First-principles data

Calculations on SiH2Cl2 adsorbed on a free monolayer of MoS2 (coverage 0.72 per nm², intact) with r²SCAN+rVV10 yield a shortest nonbonded Si···S distance between adsorbate Si and surface S of 3.68 Å, a largest adsorption-induced change in Si-Cl bond length of 0.002 Å and a largest adsorption-induced change in Si-H bond length of 0.001 Å.